DFT results

- Ag3Au4Ga [I4/mmm, #139]: r²SCAN G 23.3 GPa, Young's modulus E 65.8 GPa, Poisson ratio 0.41, density 14.2 g cm⁻³, K 123 GPa, Ranganathan–Ostoja-Starzewski anisotropy index 1.3
- ZrMo [Imma, #74]: r²SCAN G 48.8 GPa, Young's modulus E 132 GPa, Poisson ratio 0.35, density 8.24 g cm⁻³, K 146 GPa, Ranganathan–Ostoja-Starzewski anisotropy index 2.4